* clean Si(111) 2×2, adatom/rest-atom reconstructed, surface Si atom (bonded to 4 Si, and to N of the adsorbate; 0.1 Å above the adsorbate-free surface's top heavy atom) beside intact adsorbed SiMe3(NMe2), adsorbed at a surface density of 0.65 × 10¹⁴ per cm²: r²SCAN ΔSCF on r²SCAN+rVV10 geometries (remark: its lab check passed, but had no case like this; the real surface's full reconstruction is left out) core-level Si 2p3/2 binding energy (from the vacuum level of the adsorbate-free surface, calibrated to one measured line) 105.11 eV, core-level Si 2p3/2 binding-energy shift (relative to the substrate's own line) 1.03 eV, initial-state part of the Si 2p3/2 shift (relative to the substrate's own line) 1.10 eV, final-state (screening) part of the Si 2p3/2 shift (relative to the substrate's own line) -0.07 eV